First-principles data

At the r²SCAN on HSE06 geometries level, platinum substituting for aluminum in AlN (charge -2, spin 1/2, about C1 symmetry, nucleus: Pt with 3 N at 2.06 to 2.18 Å, part of the defect and with the most spin) (remark: transition-metal guests' couplings missed their lab check; much of the isotropic part may be the PAW potential's error; the orbital term is left out, and may be large; in a test radical the isotropic part was over 25% off the all-electron value) shows an isotropic ¹⁹⁵Pt hyperfine coupling a of -589 MHz.